First-principles data

crystal, space group, system, theory, remark, result
yttrium monosilicide, "Cmcm, No. 63", off-center substitutional Cl at the Y site, RPBE, not checked against measurements, ΔE_f relative to the most stable Cl site (Y-rich limit set by E_f = 0 for a native defect) 5.25 eV; relative formation energy of Cl (most stable site = 0) at chemical potentials midway between the two limits 2.03 eV
Al3 Y1, "P6_3/mmc, No. 194", pair made of a chlorine interstitial defect and an yttrium vacancy, PBEsol, not checked against measurements, ΔE_f relative to the most stable Cl site (Al-rich limit set by E_f = 0 for a native defect) 0.00 eV; ΔE_f relative to the most stable Cl site (Y-rich limit set by E_f = 0 for a native defect) 4.04 eV; relative formation energy of Cl (most stable site = 0) at chemical potentials midway between the two limits 2.01 eV